Computed values

VMnSiO₄ [Pnma] was studied in LDA+U, by the generalised Bloch theorem, where its period of the spin spiral, by the generalised Bloch theorem equals 63 Å.

NbMn3Ir5 [R3] was studied in LDA, by the generalised Bloch theorem, where its period of the spin spiral, by the generalised Bloch theorem equals 22 Å.

Sr3MnAsF5 [R-3m] was studied in LDA+U, by the generalised Bloch theorem, where its period of the spin spiral, by the generalised Bloch theorem equals 15 Å.